## Pt4AuNi5 in No. 123
DFT-PBEsol results
lowest optical phonon at the zone centre (negative if imaginary): 46.87 cm⁻¹

## RuPtRhAl in No. 216
MACE-MPA-0 (machine-learned potential) results
lowest optical phonon at the zone centre (negative if imaginary): 117.3 cm⁻¹

## Al2O3 in No. 61
DFT-PBEsol results
lowest optical phonon at the zone centre (negative if imaginary): 134.5 cm⁻¹
mean electronic relative permittivity: 3.365
long-wavelength refractive index (mean over directions): 1.835
experiment: Al2O3 (phase not stated): electronic permittivity = 3.05; Al2O3 (sapphire, R-3c): refractive index = 1.77 (visible)

## Hf2Pd2GaBi in No. 115
DFT-PBEsol results
lowest optical phonon at the zone centre (negative if imaginary): 86.30 cm⁻¹

## BaCaSnO4 in No. 36
rigid-ion Morse (force field) results
lowest optical phonon at the zone centre (negative if imaginary): -134.2 cm⁻¹

## La4Al2O in No. 139
DFT-HSE06 results
lowest optical phonon at the zone centre (negative if imaginary): 44.83 cm⁻¹

## Hf3CdC in No. 63
PET-OMat-S (machine-learned potential) results
lowest optical phonon at the zone centre (negative if imaginary): 70.71 cm⁻¹

## ZnSnO3 in Amm2
SOGGA results
lowest optical phonon at the zone centre (negative if imaginary): -35.14 cm⁻¹

## In6GaSb7 in No. 146
DFT-PBEsol results
lowest optical phonon at the zone centre (negative if imaginary): 44.06 cm⁻¹

## PdCu2Te6 in P-31m
SevenNet-0 (machine-learned potential) results
lowest optical phonon at the zone centre (negative if imaginary): 11.90 cm⁻¹

## Ti3Ir in No. 71
SevenNet-0 (machine-learned potential) results
lowest optical phonon at the zone centre (negative if imaginary): 61.64 cm⁻¹

## AsCl3 in No. 148
HSE06+D3 results
lowest optical phonon at the zone centre (negative if imaginary): 29.27 cm⁻¹